Task: estimate the DFT-r2SCAN result for BiMn2Se4 (space group Cmcm).
Answer: ΔEf -0.65 eV per atom

Task: estimate the DFT-r2SCAN result for NbVSi2As2 (space group P4mm).
Answer: ΔEf -0.54 eV per atom

Task: estimate the DFT-r2SCAN result for Cu2TiS3 (space group Cc).
Answer: ΔEf -0.89 eV per atom

Task: estimate the DFT-r2SCAN result for HfGeTe (space group P4/nmm).
Answer: ΔEf -0.73 eV per atom

Q: What does r2SCAN+rVV10 give for C16H14INS (space group P-1)?
A: The ΔEf is 0.00 eV per atom.

Task: estimate the r2SCAN+rVV10 result for ordered Cs0.25Rb0.5K0.25I (space group P2/m).
Answer: ΔEf -1.71 eV per atom

Q: What does DFT-r2SCAN give for Li4Lu2O5 (space group Cmmm)?
A: The ΔEf is -2.80 eV per atom.

Task: estimate the DFT-r2SCAN result for HfMo5 (space group Cmmm).
Answer: ΔEf -0.03 eV per atom

Task: estimate the DFT-r2SCAN result for Mg15Hf (space group P-6m2).
Answer: ΔEf 0.04 eV per atom

Q: What does r2SCAN+rVV10 give for Tl3Bi2InTe6 (space group C2/m)?
A: The ΔEf is -0.36 eV per atom.

Task: estimate the r2SCAN+U+rVV10 result for HgCoF2 (space group R-3m).
Answer: ΔEf -1.61 eV per atom

Task: estimate the DFT-r2SCAN result for KHg2F7 (space group Cmmm).
Answer: ΔEf -1.60 eV per atom

Q: What does r2SCAN+rVV10 give for TlTaOCl4 (space group C2)?
A: The ΔEf is -1.87 eV per atom.

Q: What does DFT-r2SCAN give for Y2WO4(TeO3)2 (space group C2/c)?
A: The ΔEf is -2.44 eV per atom.

Task: estimate the DFT-r2SCAN result for Pa8HfS17 (space group C2/m).
Answer: ΔEf -1.92 eV per atom

Task: estimate the r2SCAN+rVV10 result for La6Si2PBr3 (space group C2/m).
Answer: ΔEf -1.51 eV per atom

Task: estimate the r2SCAN+U result for K2CaCoF6 (space group P2/m).
Answer: ΔEf -3.19 eV per atom

Q: What does DFT-r2SCAN give for Na4PaO5 (space group I4/m)?
A: The ΔEf is -2.39 eV per atom.

Task: estimate the DFT-r2SCAN result for ordered Sr0.5Ca1.5Pb (space group Pmc2_1).
Answer: ΔEf -0.73 eV per atom

Q: What does DFT-r2SCAN give for Tm3Ru2Ge3 (space group Cmcm)?
A: The ΔEf is -0.87 eV per atom.

Task: estimate the r2SCAN+rVV10 result for Na3CeNp2Te6 (space group C2/m).
Answer: ΔEf -1.41 eV per atom

Task: estimate the r2SCAN+rVV10 result for Tl2PbI2Br2 (space group I4/mmm).
Answer: ΔEf -0.77 eV per atom

Q: What does r2SCAN+rVV10 give for C10H12Cl2N4O2Zn (space group P-1)?
A: The ΔEf is -0.31 eV per atom.

Q: What does r2SCAN+rVV10 give for MnRhTe4 (space group P2/m)?
A: The ΔEf is -0.41 eV per atom.

Q: What does DFT-r2SCAN give for MgAuZn (space group Cmcm)?
A: The ΔEf is -0.42 eV per atom.

Q: What does DFT-r2SCAN give for La2Zn7Al (space group P-4m2)?
A: The ΔEf is -0.40 eV per atom.

Task: estimate the DFT-r2SCAN result for Na2YIO6 (space group P2_1/c).
Answer: ΔEf -1.84 eV per atom

Task: estimate the r2SCAN+rVV10 result for C3H12B5NO10 (space group P-1).
Answer: ΔEf -1.36 eV per atom

Q: What does DFT-r2SCAN give for LaTaSi (space group P4/nmm)?
A: The ΔEf is -0.57 eV per atom.

Task: estimate the DFT-r2SCAN result for CuAg3 (space group P4/nmm).
Answer: ΔEf 0.04 eV per atom

Task: estimate the r2SCAN+U result for Pb3FeF9·H2O (space group P-1).
Answer: ΔEf -2.33 eV per atom

Task: estimate the r2SCAN+rVV10 result for AsN2Se2 (space group C2/m).
Answer: ΔEf 0.00 eV per atom